tetragonal HfNiSi (I-4m2), Ga-for-Si substitution, biaxially strained by -0.75% in the ordered crystal's own (001) plane, 1 out of 8 by GGA-PBE → unit-cell parameter a 4.059 Å, c-axis length 5.852 Å, average of the 4 shortest interatomic distances from the doping site 2.545 Å, atomic volume change ΔΩ/Ω0 0.623 %
monoclinic Hf3ZrS5Se3 (Pm) by PBE+D3(BJ) → unit-cell parameter a 6.336 Å, unit-cell parameter b 3.659 Å, c-axis length 11.75 Å
tetragonal RuCuAl2 (P4/mmm), Si-for-Al substitution, 1 out of 16 by r²SCAN → unit-cell parameter a 4.149 Å, c-axis length 3.014 Å, average of the 8 shortest interatomic distances from the doping site 2.519 Å, atomic volume change ΔΩ/Ω0 -0.429 %
rhombohedral tin(II) metaphosphate (R3) by PBE+D3(BJ) → unit-cell parameter a 5.133 Å, c-axis length 16.66 Å